At the r2SCAN level, a neutral Sn vacancy (5-fold site) in Ca2Pt4ZnSn3 [P-4m2] (30-atom cell) shows an average outward displacement of the defect's nearest neighbors of -0.296 Å and a greatest distance moved by any host atom of 0.757 Å.

At the HSE06 level, V<sub>Al</sub> (q = 0) in rhombohedral AlAs<sub>2</sub>B<sub>4</sub>P<sub>3</sub> [R3m] (calculated in a cell of 70 atoms) shows a calculated largest energy gap near the Fermi level of 0.303 eV and a calculated ε(lowest unoccupied) − ε(highest occupied) of 0.000 eV.

At the HSE06 level, a neutral Ca-on-Sn antisite (site 3 of 3) in Ca2IrSn8 [P4/mmm] (33-atom cell) shows a DOS near E<sub>F</sub> (about ±0.4 eV) of 0.349 states/eV per atom.

According to r2SCAN, the (1 0 1) surface of tetragonal Al<sub>4</sub>Co<sub>5</sub>Ti [P4/mmm] (8.4 Å thick film) (remark: doubtful) has a DOS near E<sub>F</sub> (about ±0.2 eV) of 0.456 states/eV per atom, a spin polarisation near the Fermi level of 21.44 % and a largest atomic spin magnetic moment of 1.784 Bohr magnetons.